Computed values

| Formula | Space group | Method | Remark | Energy of mixing from LaZn3Si and LaHg3Si in the I4mm structure [meV/atom] |
|---|---|---|---|---|
| La2ZnHg5Si2 | Amm2 | AM05 | doubtful: it includes the strain energy of another functional's geometry | -6.510 |